DFT results

At the r2SCAN meta-GGA level, Ga₂MgGeN₄ (Pmn2₁, orthorhombic) (temperature: 300) shows a lattice thermal conductivity along [001] at 300 K obtained by solving the BTE with r2SCAN force constants of 96.45 W/(m·K).

At the r2SCAN meta-GGA level, PtTiSi (F4̄3m, cubic) (temperature: 300) shows a lattice thermal conductivity along [001] at 300 K obtained by solving the BTE with r2SCAN force constants of 28.94 W/(m·K) and a κL(isotopically pure)/κL(natural) − 1 (r2SCAN, 300 K) of 4.8 %.